DFT results

PtTe in R-3m, no. 166; PBEsol; phonon-limited resistivity at 300 K along the best direction: 10.48 μΩ cm; ratio of the highest to the lowest resistivity by direction: 1.91; phonon-limited resistivity at 77 K by Ziman's formula: 2.53 μΩ cm; rise of the phonon-limited resistivity with temperature at 300 K: 0.346 % per K; Drude lifetime of the electrons at 300 K: 9.8 fs; plasma energy in PBEsol: 6.34 eV
Au4ThCs in P6/mmm, no. 191; PBEsol; phonon-limited resistivity at 300 K along the best direction: 12.98 μΩ cm; ratio of the highest to the lowest resistivity by direction: 34.43; phonon-limited resistivity at 77 K by Ziman's formula: 4.39 μΩ cm; rise of the phonon-limited resistivity with temperature at 300 K: 0.34 % per K; Drude lifetime of the electrons at 300 K: 13.4 fs; plasma energy in PBEsol: 4.36 eV
ZrTeSe in P-3m1, no. 164; PBEsol; phonon-limited resistivity at 300 K along the best direction: 53.12 μΩ cm; ratio of the highest to the lowest resistivity by direction: 7.96; phonon-limited resistivity at 77 K by Ziman's formula: 13.70 μΩ cm; rise of the phonon-limited resistivity with temperature at 300 K: 0.35 % per K; Drude lifetime of the electrons at 300 K: 10.0 fs; plasma energy in PBEsol: 2.56 eV
Be4CuSc in Cmmm, no. 65; PBEsol; phonon-limited resistivity at 300 K along the best direction: 10.52 μΩ cm; ratio of the highest to the lowest resistivity by direction: 1.31; phonon-limited resistivity at 77 K by Ziman's formula: 0.90 μΩ cm; rise of the phonon-limited resistivity with temperature at 300 K: 0.46 % per K; Drude lifetime of the electrons at 300 K: 14.3 fs; plasma energy in PBEsol: 5.38 eV
HgNi3RbS2 in R-3m, no. 166; PBEsol; phonon-limited resistivity at 300 K along the best direction: 6.40 μΩ cm; ratio of the highest to the lowest resistivity by direction: 378.87; phonon-limited resistivity at 77 K by Ziman's formula: 1.46 μΩ cm; rise of the phonon-limited resistivity with temperature at 300 K: 0.37 % per K; Drude lifetime of the electrons at 300 K: 54.3 fs; plasma energy in PBEsol: 3.06 eV
CsMg4SnSb2 in P4/mmm; PBEsol; phonon-limited resistivity at 300 K along the best direction: 69.01 μΩ cm; ratio of the highest to the lowest resistivity by direction: 2.94; phonon-limited resistivity at 77 K by Ziman's formula: 16.24 μΩ cm; rise of the phonon-limited resistivity with temperature at 300 K: 0.36 % per K; Drude lifetime of the electrons at 300 K: 11.6 fs; plasma energy in PBEsol: 2.19 eV
TiAsTe in Immm, no. 71; r2SCAN; phonon-limited resistivity at 300 K along the best direction: 33.46 μΩ cm; ratio of the highest to the lowest resistivity by direction: 2.40; phonon-limited resistivity at 77 K by Ziman's formula in r2SCAN: 6.62 μΩ cm; rise of the phonon-limited resistivity with temperature at 300 K in r2SCAN: 0.38 % per K; Drude lifetime of the electrons at 300 K in r2SCAN: 38.6 fs; plasma energy in r2SCAN: 1.57 eV
CuHfSiAs in P4/nmm, no. 129; r2SCAN; phonon-limited resistivity at 300 K along the best direction: 12.17 μΩ cm; ratio of the highest to the lowest resistivity by direction: 4.20; phonon-limited resistivity at 77 K by Ziman's formula in r2SCAN: 1.74 μΩ cm; rise of the phonon-limited resistivity with temperature at 300 K in r2SCAN: 0.399 % per K; Drude lifetime of the electrons at 300 K in r2SCAN: 23.7 fs; plasma energy in r2SCAN: 3.55 eV
1T-hafnium(IV) telluride in P-3m1, no. 164; PBEsol; phonon-limited resistivity at 300 K along the best direction: 49.54 μΩ cm; ratio of the highest to the lowest resistivity by direction: 2.35; phonon-limited resistivity at 77 K by Ziman's formula: 12.36 μΩ cm; rise of the phonon-limited resistivity with temperature at 300 K: 0.35 % per K; Drude lifetime of the electrons at 300 K: 9.4 fs; plasma energy in PBEsol: 2.91 eV
epsilon-InNi in P6/mmm, no. 191; PBEsol; phonon-limited resistivity at 300 K along the best direction: 3.46 μΩ cm; ratio of the highest to the lowest resistivity by direction: 6.87; phonon-limited resistivity at 77 K by Ziman's formula: 1.32 μΩ cm; rise of the phonon-limited resistivity with temperature at 300 K: 0.36 % per K; Drude lifetime of the electrons at 300 K: 23.4 fs; plasma energy in PBEsol: 5.10 eV
RuLaGe3 in I4mm, no. 107; PBEsol; phonon-limited resistivity at 300 K along the best direction: 18.16 μΩ cm; ratio of the highest to the lowest resistivity by direction: 1.71; phonon-limited resistivity at 77 K by Ziman's formula: 4.18 μΩ cm; rise of the phonon-limited resistivity with temperature at 300 K: 0.36 % per K; Drude lifetime of the electrons at 300 K: 12.5 fs; plasma energy in PBEsol: 3.95 eV
LiPtH2 in P4/mmm; r2SCAN; phonon-limited resistivity at 300 K along the best direction: 3.16 μΩ cm; ratio of the highest to the lowest resistivity by direction: 2.66; phonon-limited resistivity at 77 K by Ziman's formula in r2SCAN: 0.25 μΩ cm; rise of the phonon-limited resistivity with temperature at 300 K in r2SCAN: 0.56 % per K; Drude lifetime of the electrons at 300 K in r2SCAN: 19.2 fs; plasma energy in r2SCAN: 7.99 eV
Pt5InSi in P4/mmm; r2SCAN; phonon-limited resistivity at 300 K along the best direction: 14.53 μΩ cm; ratio of the highest to the lowest resistivity by direction: 1.28; phonon-limited resistivity at 77 K by Ziman's formula in r2SCAN: 3.12 μΩ cm; rise of the phonon-limited resistivity with temperature at 300 K in r2SCAN: 0.35 % per K; Drude lifetime of the electrons at 300 K in r2SCAN: 14.6 fs; plasma energy in r2SCAN: 4.62 eV
Bi2Pd in Fm-3m, no. 225; PBEsol; phonon-limited resistivity at 300 K along the best direction: 9.81 μΩ cm; ratio of the highest to the lowest resistivity by direction: 1.00; phonon-limited resistivity at 77 K by Ziman's formula: 2.11 μΩ cm; rise of the phonon-limited resistivity with temperature at 300 K: 0.342 % per K; Drude lifetime of the electrons at 300 K: 14.6 fs; plasma energy in PBEsol: 5.85 eV
Zn2PtBa in Cmcm, no. 63; r2SCAN; phonon-limited resistivity at 300 K along the best direction: 22.92 μΩ cm
B1 hafnium(IV) carbide; PBEsol; phonon-limited resistivity at 300 K along the best direction: 13.35 μΩ cm; ratio of the highest to the lowest resistivity by direction: 1.00; phonon-limited resistivity at 77 K by Ziman's formula: 1.00 μΩ cm; rise of the phonon-limited resistivity with temperature at 300 K: 0.51 % per K; Drude lifetime of the electrons at 300 K: 29.1 fs; plasma energy in PBEsol: 3.55 eV